Simulation summary

GeSiC3 [Cm], neutral C vacancy (site 3 of 6), 30-atom simulation cell by GGA-PBEsol -> density of states within about 0.4 eV of the Fermi level 0.150 states/eV per atom
Ba2LaHfO6 [C2/m] by HSE -> density of states within about 0.4 eV of the Fermi level 0.757 states/eV per atom
HfSbTe [C2/m] by HSE -> density of states within about 0.4 eV of the Fermi level 0.178 states/eV per atom
Ta3Si5C8 [Pm], Ga substituting for Si (site 4 of 5), sublattice concentration 1/10 by r2SCAN-L -> density of states within about 0.4 eV of the Fermi level 0.358 states/eV per atom
Au5Cu [P-62m], Ag substituting for Au (next to 9 Au and 3 Cu), 1 in 30 by HSE -> density of states within about 0.4 eV of the Fermi level 0.271 states/eV per atom
SrNiSi2 [P21/m] by SOGGA11 -> density of states within about 0.4 eV of the Fermi level 0.454 states/eV per atom
HfNbIn [I4mm], neutral Hf antisite on the In site, 27-atom simulation cell by r2SCAN+D3(BJ) -> density of states within about 0.4 eV of the Fermi level 0.877 states/eV per atom
Co8Pt [I4/mmm] by r²SCAN -> density of states within about 0.4 eV of the Fermi level 0.802 states/eV per atom, spin polarisation near the Fermi level -66.40 %, largest spin moment on one atom 1.992 μB